Computed values

PBEsol predicts that the (1 0 0) tetragonal AlIn2Sc5 surface (I4/mmm, #139) (11.1 Å film) has a WF of 3.59 eV. MGGAC predicts that a (010) film of Ga2PSb (about 7 Å thick ({11-20} on the underlying hexagonal axes)) has a WF of 4.76 eV. optB88-vdW gives the (10-10) hexagonal InPd2Sr surface (P63/mmc, #194) (7.9 Å film) a WF of 3.08 eV. HSE06 predicts that a (110) surface slab of PtRh8 (about 11 Å thick ({100} on the underlying cubic axes), with Co for the outermost Rh) (remark: doubtful) has a WF of 3.71 eV. PBEsol predicts that the (0 0 1) orthorhombic InY2N surface (Cmcm, #63) (9.6 Å film) has a WF of 3.10 eV. r2SCAN predicts that the (1 1 0) tetragonal Ga3NiCo2 surface (P4/mmm, #123) (5.9 Å film) has a WF of 4.85 eV. r2SCAN+D3(BJ) predicts that the (1 0 0) tetragonal Sn2ZnPdSr surface (P4/nmm, #129) (6.8 Å film) has a WF of 3.88 eV. HSE06 gives a neutral phosphorus-on-silicon antisite in a sheet of silicon monophosphide (64-atom cell) a WF of 4.35 eV.